## diamond-cubic Ge (Fd-3m), Mg on Ge's site, at the measured lattice, charge -2, Td symmetry
r²SCAN results
remark: the cell may be too small
average Mg–Ge bond length (4 bonds of the defect Mg, 64-site supercell, single k-point): 2.485 Å
total magnetic moment (spin contribution): 0 μ_B